Calculated properties

rhombohedral TiF (space group R-3m, rhombohedral), nanosheet, 2-layer stack / rVV10 / work function 4.43 eV
trigonal HfZr<sub>2</sub>SnSe<sub>8</sub> (space group P-3m1, trigonal), neutral Sn-on-Hf antisite (SnHf), calculated in a cell of 48 atoms / HSE06+D3(BJ) / calculated gap between filled and empty levels 0.039 eV
tetragonal Hf<sub>5</sub>Zn (space group P4/mmm, tetragonal) / r²SCAN / density of states within about 0.4 eV of the Fermi level 1.005 states/eV per atom
rhombohedral K<sub>4</sub>BeAs<sub>2</sub> (space group R-3m, rhombohedral) / HSE06 / calculated widest gap near the Fermi level 1.567 eV / calculated gap between filled and empty levels 1.567 eV
monoclinic MoAs<sub>2</sub> (space group C2/m, monoclinic) / HISS / density of states within about 0.4 eV of the Fermi level 0.179 states/eV per atom
NaTl2BiI6 (space group R3), Br substituting for I (site 1 of 2), 1 in 18 / HSE06 / lattice constant a 8.506 Å / lattice constant c 21.45 Å / mean distance from the doped site to its 4 nearest neighbours 3.177 Å / change in volume per atom -0.950 %
cubic PtAg<sub>3</sub> (space group Pm-3m, cubic), Zn replacing Pt (ZnPt), substitution level 1/8 / r²SCAN / substitution energy -0.14 eV
Fe2P-type Pd<sub>2</sub>Ge, Ag replacing Pd (AgPd) (11-fold site), 5.56% Ag-doped / r²SCAN+rVV10 / density of states within about 0.4 eV of the Fermi level 0.193 states/eV per atom
westerveldite (FeAs), (001) surface plane, film 11.8 angstroms in thickness / r²SCAN (remark: not the ground state; doubtful) / work function 4.91 eV
(110)-oriented laurionite-type SrHOI surface, film 9.2 angstroms in thickness / mBEEF (remark: doubtful: it includes the strain energy of another functional's geometry) / surface energy 0.32 J/m2
BaV3O8 (space group P21/m) / HISS (remark: doubtful) / calculated widest gap near the Fermi level 3.921 eV
orthorhombic VCuAu (space group Ama2, orthorhombic) / PET-OMat-S (machine-learned potential) / shear modulus (Hill average) 45.84 GPa / Young's modulus (Hill average) 121.9 GPa / highest zone-centre vibration of the computed cell 236.2 cm⁻¹ / Poisson's ratio (Hill average) 0.329 / longitudinal speed of sound in a polycrystal 3.893 km/s / transverse speed of sound in a polycrystal 1.964 km/s